With DFT-r2SCAN, we obtain for SrZn2GaSn [I4mm] a Zn NQCC (absolute value) of 8.74 MHz, a highest ν_NQR(Zn) of 2.52 MHz, an electric field gradient (EFG) V_zz at gallium nuclei of 2.46 ×10²¹ V/m², a η_Q(Ga) of 0.00, a Ga NQCC (absolute value) of 10.2 MHz and a highest ν_NQR(Ga) of 5.09 MHz. With DFT-r2SCAN, we obtain for LaMnNi4 [Cmmm] a Mn NQCC (absolute value) of 57.8 MHz and a highest ν_NQR(Mn) of 15.4 MHz. Calculations on AcWO4Br [C2/m] with DFT-r2SCAN yield a Br NQCC (absolute value) of 45.3 MHz and a highest ν_NQR(Br) of 22.6 MHz. With DFT-r2SCAN, we obtain for Rb4MgCdPb2 [C2/m] a Mg NQCC (absolute value) of 18.0 MHz, a highest ν_NQR(Mg) of 5.36 MHz, an electric field gradient (EFG) V_zz at cadmium nuclei of -22.0 ×10²¹ V/m², a η_Q(Cd) of 0.19, an electric field gradient (EFG) V_zz at lead nuclei of 15.7 ×10²¹ V/m² and a η_Q(Pb) of 0.04.